TM gives Ga2TiCd (P4/mmm, no. 123) a density of electronic states g(E) within roughly 0.2 eV on either side of the Fermi level of 0.336 states/eV per atom and a Fermi velocity averaged over the Fermi surface of 6.290 10⁵ m/s.